First-principles data

compound, system, theory, remark, "E_b (positive if bound) vs. interstitial H 5.6 Å into amorphous HfO2, E_F at mid-gap of amorphous InGaZnO4 [eV]"
an O vacancy with added H near the interface of amorphous HfO2 on amorphous InGaZnO4, 5.7 Å into the amorphous HfO2 from interface 1, hybrid DFT (HSE06), "one site in one model; a lower structure may be missing; the passivant doesn't stay bonded at the defect; binding against interstitial H probably comes from the glass's unlike sites, not an attraction; includes a wider rearrangement of the stack; not checked against measurements", 0.31